Computed values

The chromium interstitial in diamond cubic Si [Fd-3m] (in the energetically most favorable arrangement on its migration route) was studied in r²SCAN (remark: this method missed its lab check), where its elastic dipole P at charge +1, Fermi level at the valence band maximum, with P_ij = P δ_ij (positive for expansion of the host) equals 4.6 eV.